First-principles data

orthorhombic CaYAgTeSe2 in Cmcm was studied in r2SCAN+rVV10, where its theoretical minimum vertical gap between the valence and conduction bands equals 1.21 eV and its theoretical band-gap energy (incl. SOC) equals 1.13 eV. orthorhombic Ca2SnS4 in Pbam was studied in HSE06 hybrid DFT, where its theoretical minimum vertical gap between the valence and conduction bands equals 1.81 eV, its theoretical band-gap energy (incl. SOC) equals 1.70 eV and its theoretical spin-orbit-corrected direct band-gap energy equals 1.81 eV. Experiment gives Ca2SnS4 (orthorhombic) a band gap of 2.32 eV. monoclinic Y2Zr2O7 in C2/m was studied in HSE06 hybrid DFT, where its theoretical minimum vertical gap between the valence and conduction bands equals 6.03 eV and its theoretical band-gap energy (incl. SOC) equals 5.98 eV. MgGa2Cl8 in C2/c was studied in HSE06 hybrid DFT, where its theoretical minimum vertical gap between the valence and conduction bands equals 5.59 eV and its theoretical band-gap energy (incl. SOC) equals 5.58 eV. orthorhombic LiLa4AuO8 in Cmmm was studied in HSE06 hybrid DFT, where its theoretical minimum vertical gap between the valence and conduction bands equals 3.37 eV, its theoretical band-gap energy (incl. SOC) equals 3.40 eV and its theoretical spin-orbit-corrected direct band-gap energy equals 3.40 eV. BiMnPa2O8 in I-4 was studied in HSE06 hybrid DFT, where its theoretical minimum vertical gap between the valence and conduction bands equals 1.92 eV and its theoretical band-gap energy (incl. SOC) equals 1.87 eV. Within r2SCAN+rVV10, KLaUS4 in Imma is found to have a theoretical minimum vertical gap between the valence and conduction bands of 0.68 eV and a theoretical band-gap energy (incl. SOC) of 0.25 eV. Within r2SCAN+rVV10, triclinic C15H15NO4S in P-1 is found to have a theoretical minimum vertical gap between the valence and conduction bands of 3.55 eV.